formula & symmetry & method & result \\
\hline
Ag2Zn & P-62m, No. 189 & r2SCAN & 450 nm reflectance 78 %; 550 nm reflectance 79 %; 633 nm reflectance 75 %; 650 nm reflectance 75 % \\
HgPdTeO6 & P-31c, No. 163 & r2SCAN & density of states effective mass for electrons 0.45 m₀; effective density of states for electrons at T = 300 K 7.6e+18 cm^-3; energy offset of the second conduction band from the first 0.64 eV; hole effective mass mp* 2.9 m₀; hole density-of-states effective mass 7.6 m₀; hole effective density of states (Nv) at 300 K 5.3e+20 cm^-3 \\
TaCr2B6 & P6/mmm, No. 191 & r2SCAN & ⟨V_Bader⟩(Ta) 11.0 Å^3; ⟨V_Bader⟩(Cr) 8.6 Å^3; ⟨V_Bader⟩(B) 7.8 Å^3 \\
C19H18O3 & P-1, No. 2 & r2SCAN with spin–orbit coupling & spin splitting ΔEVB 0.00 meV; valence-band linear Rashba/Dresselhaus spin-splitting coefficient 0.00 eV Å; energy separation of the spin-split conduction bands 0.00 meV; coefficient α of the linear-in-k spin splitting in the conduction band 0.00 eV Å \\